Calculations on LiAgGa2 (space group #225) (on the lattice of LiPdGa2) with vdW-DF2 yield a density of states N(E) averaged over approximately E_F ± 0.2 eV of 0.317 states/eV per atom and an average band velocity magnitude at E_F of 12.07 10⁵ m/s.